{"compound": "Cs2SnPbCl6", "space_group": "P4/mmm", "method": "PBE+D3(BJ)", "remark": "doubtful: it includes the strain energy of another functional's geometry", "excess enthalpy over a mechanical mixture of Pm-3m CsPbCl3 and Pm-3m CsSnCl3 [meV per atom]": 1.107}